DFT results

Crystal; Space group; System; Functional; Remark; Result
ScAlN₂; Pmc2₁, No. 26; Sc diffusion via vacancies, ion charge: 3, path: the easiest; r2SCAN on a learned potential's paths; -; activation energy for migration 1.82 eV
zinc blende SiGe; F4̄3m, No. 216; H-H pair (Hᵢ–Hᵢ), long-range-ordered alloy; HSE06; shallow levels aren't counted; only stable charge state 0 e
zinc selenide; -; C diffusing interstitially, q = 0, unpaired electrons: 2; HSE06; "If the spin changes on the way, to 0 unpaired electrons, the barrier in r2SCAN could be as low as 0.99 eV; If the spin changes on the way, to 0 unpaired electrons, the barrier in HSE06 could be as low as 0.88 eV; In r2SCAN, in the smaller cell, this record's own spin lies at only 0.86 eV at the highest saddle of the path with 0 unpaired electrons"; E_mig for 3D diffusion 1.46 eV
Co3NiSi8; Pm-3m; dilute Se solute; r²SCAN; it replaces Si; "enthalpy of solution at saturation 1.96 eV; relaxation volume ΔV_rel 5.2 Å³ per solute atom; strongest impurity–vacancy binding energy (vacancy on a neighbouring site) 0.67 eV"
1T-lithium titanium disulfide; P3̄m1, No. 164; (101̄0)-oriented surface, outermost layer S, subsurface LiTi; r²SCAN; -; surface energy per unit area 0.7 J/m²
Hf₂ON₂; I4/mmm, No. 139; substitutional Sm impurity at the Hf site; HSE06; "further charges may be stable; 4f levels left out"; "acceptor level (-1/0) above E_v 0.06 eV; acceptor level (-1/0) below E_c 2.96 eV"
Ta₅Ge₃; I4/mcm, No. 140; (112)-oriented surface, outermost layer Ge, subsurface 2 Ta and, on the other side, outermost layer Ta₂Ge₄, subsurface Ge; r²SCAN; -; "mean surface energy γ 1.96 J/m²; average isotropic surface stress (positive = tensile) 3.1 N/m"
BaMgO₂; Cmcm, No. 63; antisite Ba on the Mg sublattice; r2SCAN with HSE06 band edges; -; photoluminescence linewidth at 300 K for recombination of a conduction-band electron with the defect in charge state +1 0.56 eV
monoclinic HfO2; P21/c; interstitial Ag; HSE06; further charges may be stable; "triple donor level (+2/+3) above E_v 1.02 eV; triple donor level (+2/+3) below E_c 4.69 eV; double donor level (+1/+2) above E_v 1.49 eV; double donor level (+1/+2) below E_c 4.22 eV; transition level (-1/+1) above E_v 4.80 eV; transition level (-1/+1) below E_c 0.92 eV"
IGZO; P2/m, No. 10; N-Li pair (N(O)–Li(Zn)), long-range-ordered alloy; HSE06; -; "total magnetic moment in charge state +3 1 Bohr magnetons; total magnetic moment in charge state -1 1 Bohr magnetons; total magnetic moment in charge state -2 0 Bohr magnetons"
akimotoite (magnesium metasilicate); R3̄, No. 148; substitutional N impurity at the O site; HSE06; -; "triple donor level (+2/+3) above E_v 0.68 eV; triple donor level (+2/+3) below E_c 7.46 eV; transition level (0/+2) above E_v 1.67 eV; transition level (0/+2) below E_c 6.47 eV; acceptor level (-1/0) above E_v 3.19 eV; acceptor level (-1/0) below E_c 4.95 eV"
BaYAgSe₃; Cmcm, No. 63; antisite Ag on the Ba sublattice; r2SCAN+rVV10 with HSE06 band edges; -; "acceptor level (-1/0) above E_v 0.03 eV; acceptor level (-1/0) below E_c 2.04 eV"
arsenic monosulfide; Pbcn, No. 60; missing As atom, 8d site (0.12, 0.14, 0.2); r2SCAN+rVV10 with HSE06 band edges; -; "unpaired-spin count for q = +1 0.00; unpaired-spin count for q = -1 0.00; unpaired-spin count for q = -2 1"
Ba₂SrWO₆; C2/m, No. 12; missing O atom, 8j site at (0.04, 0.27, 0.32), most favorable growth conditions for the defect; r2SCAN with HSE06 band edges; further charges may be stable; "ΔE_f(q = +2) with the Fermi energy at the VBM -5.84 eV; ΔE_f(q = +1) with the Fermi energy at the VBM -2.41 eV"
YPd₂Ge₂; I4/mmm, No. 139; neutral missing Y atom, Y-rich limit; r²SCAN; -; "unrelaxed defect formation energy 4.26 eV; net magnetic moment change Δμ 0.0 Bohr magnetons"
LaV0.25Cr0.75O3; Pnma; random alloy; r2SCAN+U; -; "mixing energy 1.3 meV/atom; regular-solution coefficient of the mixing energy 0.034 eV per shared site; net spin magnetization 0.00 μB/atom; ρ_calc 6.67 g/cm³; relative volume deviation from Vegard's law 0.1 %"
2H-YCuO₂; P6₃/mmc, No. 194; substitutional C impurity at the O site; r2SCAN with HSE06 band edges; further charges may be stable; emission bandwidth at 300 K for hole capture by a center of charge -1 0.44 eV
beta-Si3N4; P63/m; Al on Si's site next to C on N's site; PBE0; -; "E_b (Al(Si) (q = 0) + C(N) (q = +1) → (Al(Si)-C(N)) (q = +1), energy cost of separating the pair) 0.01 eV; E_b (Al(Si) (q = -1) + C(N) (q = +1) → (Al(Si)-C(N)) (q = 0), energy cost of separating the pair) 0.38 eV; E_b (Al(Si) (q = -1) + C(N) (q = 0) → (Al(Si)-C(N)) (q = -1), energy cost of separating the pair) -0.44 eV; E_b (Al(Si) (q = -1) + C(N) (q = -1) → (Al(Si)-C(N)) (q = -2), energy cost of separating the pair) -1.37 eV"
hafnium titanate; P2/c, No. 13; missing O atom, Wyckoff position 4g (0.24, 0.08, 0.59); r2SCAN with HSE06 band edges; further charges may be stable; "unpaired-spin count for q = +2 0.00; unpaired-spin count for q = +1 1; unpaired-spin count for q = 0 0.00"
Cu₂InO₄; I4₁/a, No. 88; (211)-oriented surface, outermost layer O, subsurface O and InO, from the bulk band edges; r²SCAN; -; conduction band minimum below the vacuum level 5.4 eV
SrIr₂Ge₂; I4/mmm, No. 139; (101)-oriented surface, outermost layer Ge, subsurface Ir; r²SCAN; -; Δz of surface Ge (positive away from the slab center) 0.22 Å
alpha-tellurium dioxide; P4₁2₁2, No. 92; H interstitial; r2SCAN with HSE06 band edges; -; "transition level (-1/+1) above E_v 2.96 eV; transition level (-1/+1) below E_c 1.20 eV"
manganese silicon nitride; Pna2₁, No. 33; (100)-oriented surface, outermost layer N, subsurface MnSi; r²SCAN; -; μ_loc (topmost Mn atoms) 3.67 Bohr magnetons
Zr₂Si₀.₅Ni₀.₅; I4/mcm, No. 140; substitutionally disordered alloy; r²SCAN; -; mean atomic volume 19 Å^3/atom